1. scandium oxyiodide (space group C2/m): LDA (remark: doubtful) electron band mass 1.58 m_0
2. Ga2O2Sn5Zr (space group Amm2): PBEsol theoretical band-gap energy 0.00 eV
3. TiSeTe (space group P21/m): r2SCAN+D3(BJ) atomic volume 24.7 A^3/atom
4. FeF3 (space group Pm-3m), spins 90° spiral: HSE06 total magnetic moment per atom 0.00 Bohr magnetons per atom
5. Co3Mn (space group P6_3/mmc): PET-OMat-S (machine-learned potential) B_0 134 GPa
6. Mo3VTe8 (space group Pmm2): rVV10 density of electronic states g(E) within roughly 0.4 eV on either side of the Fermi level 0.393 states/eV per atom, spin polarization near the Fermi level -12.11 %, Voigt–Reuss–Hill shear modulus 23.21 GPa, Young's modulus E in the Hill approximation 57.91 GPa, maximum local spin moment 0.695 μ_B, Poisson's ratio (Hill) 0.247
7. FeNi4Pt3 (space group Pmm2): AM05 (remark: doubtful: it includes the strain energy of another functional's geometry) formation enthalpy -0.07 eV/atom
8. inverse Heusler FeGaTi2 (space group F-43m), +2.4% uniaxial strain parallel to [111]: TM atomic volume 13.8 A^3/atom